DFT results

According to PBEsol, from the optical spectrum, monoclinic Y2Sc4SiS5 (space group C2/m, No. 12) (wavelength: 555, thickness: 200) has a plasma frequency of the Drude term of 4.74 eV.

According to r2SCAN+rVV10, from the optical spectrum, Ba7Bi8O24 (space group R32) has a plasma frequency of the Drude term of 3.54 eV.

At the r2SCAN+rVV10, from the optical spectrum level, Pb3BiTe2 (space group I4/mmm) shows a plasma frequency of the Drude term of 4.22 eV.

According to r2SCAN, from the optical spectrum, CaLuHf2N4 (space group P2/m) has a plasma frequency of the Drude term of 5.03 eV.

At the r2SCAN, from the optical spectrum level, tetragonal FeSi2 shows a plasma frequency of the Drude term of 2.76 eV.

According to r2SCAN, from the optical spectrum, tetragonal Ta2Zn3Al14Ge (space group I4/mmm, No. 139) has a plasma frequency of the Drude term of 5.14 eV.

According to r2SCAN, from the optical spectrum, monoclinic HfTi5N4 (space group C2/m, No. 12) has a plasma frequency of the Drude term of 3.24 eV.

According to r2SCAN+rVV10, from the optical spectrum, tetragonal GaAl2 (space group P4/nmm, No. 129) has a plasma frequency of the Drude term of 11.73 eV.

According to r2SCAN, from the optical spectrum, triclinic Lu4Sc9Si2S11 (space group P-1, No. 2) (wavelength: 555, thickness: 200) has a plasma frequency of the Drude term of 4.49 eV.

According to r2SCAN, from the optical spectrum, orthorhombic LiRu7N (space group Imm2, No. 44) (wavelength: 633, thickness: 10) has a plasma frequency of the Drude term of 5.03 eV.

According to r2SCAN, from the optical spectrum, tetragonal CaY3O2N2 (space group I4/mmm, No. 139) has a plasma frequency of the Drude term of 4.27 eV.

According to r2SCAN, from the optical spectrum, tetragonal K5Sr2O2 (space group P4/mmm, No. 123) (wavelength: 633, thickness: 10) has a plasma frequency of the Drude term of 3.17 eV.

At the r2SCAN, from the optical spectrum level, monoclinic Cu3Ge18O32 (space group Pm, No. 6) (wavelength: 555, thickness: 200) shows a plasma frequency of the Drude term of 2.00 eV.

According to r2SCAN+rVV10, from the optical spectrum, tetragonal AgCuZnGaSe4 (space group I-4, No. 82) has a plasma frequency of the Drude term of 2.44 eV.

At the r2SCAN, from the optical spectrum level, tetragonal PtTe4 (space group P4/m, No. 83) shows a plasma frequency of the Drude term of 6.59 eV.

At the r2SCAN, from the optical spectrum level, triclinic Cs3Au7 (space group P-1, No. 2) shows a plasma frequency of the Drude term of 5.57 eV.